First-principles data

rev-vdW-DF2 run on Ru substituting for one Si atom at a depth of 4.6 Å in Si/Ti-terminated C54-TiSi2(131), axes a < b < c finished: Ru z-coordinate relative to the top atoms of the clean slab (positive towards vacuum) = -4.77 Å, off-site displacement of Ru = 0.23 Å, shortest Ru–Ti distance = 2.51 Å, shortest Ru–Si distance = 2.55 Å, QTAIM charge of Ru = -0.89 e, maximum host-atom displacement = 0.16 Å
DD-PBE0 on HSE06 geometries run on theta-Al2O3 [C2/m], Hf on Al's site next to Mg on Al's site, charge -1, spin 1/2, on the Al site with 6 O at a mean 1.93 Å and the Al site with 6 O at a mean 1.93 Å, about C1 symmetry, nucleus: O with 2 Al at 1.75 to 1.82 Å and 1 Hf at 2.05 Å, 2.05 Å from the atom with the most spin finished: ¹⁷O hyperfine coupling (Axx + Ayy + Azz)/3 = -30.9 MHz, axial component of the ¹⁷O hyperfine tensor, (A∥ − A_iso)/2 = -8.54 MHz, ¹⁷O NQCC = -1.26 MHz, Voronoi atomic spin population ρ = 0.080 electrons
transition-state theory on RPBE//r2SCAN+rVV10 run on H-saturated Ge(100)-(2×1) dimer surface, one H per dimer atom, reaction Ge-H* + SiH2Cl2 → Ge-SiH2Cl* + HCl (ligand exchange on a hydrogen-ended surface), 1.28 nm² cell (remark: not checked against measurements) finished: base-10 logarithm of the per-site rate (s⁻¹, per free site) of barrier crossing from the gas at 1 Torr and 100 °C = -26.6, base-10 logarithm of the per-site rate (s⁻¹, per free site) of barrier crossing from the gas at 1 Torr and 200 °C = -20.5, base-10 logarithm of the per-site rate (s⁻¹, per free site) of barrier crossing from the gas at 1 Torr and 300 °C = -16.5, base-10 logarithm of the per-site rate (s⁻¹, per free site) of barrier crossing from the gas at 1 Torr and 400 °C = -13.7
harmonic transition-state theory on optB88-vdW//rev-vdW-DF2 run on reaction Ir(cod)(Cp)* → Ir(cyclo[CCH2CH2CHCHCH2CH2CH])(Cp)* + H* on Ir(211) precovered with 7.7 CO per nm², 1.82 nm² cell, cod: 1,5-cyclooctadiene (remark: the same calculation in rev-vdW-DF2 missed its lab check on clean surfaces' barriers; any barrier to entering the layer is left out; may be too fast, as any rise to the separated fragments isn't counted) finished: log10 of the reactive sticking coefficient at 300 °C, neglecting site blocking by the layer = 0.0
PBEsol on HSE06 geometries run on β-Si3N4, Ag_Si, charge 0, spin 3/2, about Cs symmetry, nucleus: Ag with 4 N at 1.97 to 2.05 Å, part of the defect, 1.97 Å from the atom with the most spin (remark: transition-metal guests' couplings missed their lab check; the orbital term is left out, and may be large) finished: (A∥ − A_iso)/2 for ¹⁰⁷Ag = -5.12 MHz
r2SCAN+rVV10//rev-vdW-DF2 run on CH3CH(CH3)OH(ads) → CH3CH(CH2)OH(ads) + H(ads) on Mo(110) at a PhEt precoverage of 1.7 nm⁻², 1.75 nm² cell, PhEt: ethylbenzene (remark: the same calculation in rev-vdW-DF2 missed its lab check on clean surfaces' barriers; the search may have missed a lower arrangement of the layer) finished: intrinsic activation energy of the surface step, from the adsorbed reactant = 0.77 eV
HSE06 on r2SCAN geometries run on amorphous InGaO_x (In/Ga = 1/1), O atom (bonded to 2 In and 1 Ga; 3.92 Å from the defect) at interstitial H (charge +1; as a hydroxyl; nearest metals Ga at 2.3 Å, Ga at 2.4 Å, Ga at 2.7 Å, Ga at 2.8 Å and In at 2.9 Å) (remark: such values missed their lab check; a learned potential made the glass) finished: C_Q(¹⁷O) = 4.59 MHz
DFT (r2SCAN) run on hexagonal Ru [#194], brittle cleavage along a (0001) sheet of Mn solutes occupying Ru lattice sites, 3.95 Mn per nm² or 1 per 4 primitive cells of the plane, neutral cell, cut between atomic planes 2.13 Å apart (remark: r2SCAN probably overstates the clean faces' magnetism) finished: unrelaxed separation energy at an opening displacement of 0.25 Å = 0.421 J m-2, unrelaxed separation energy at an opening displacement of 0.45 Å = 1.086 J m-2, unrelaxed separation energy at an opening displacement of 0.56 Å = 1.485 J m-2, unrelaxed separation energy at an opening displacement of 0.65 Å = 1.812 J m-2, unrelaxed separation energy at an opening displacement of 0.9 Å = 2.673 J m-2, unrelaxed separation energy at an opening displacement of 1.4 Å = 3.983 J m-2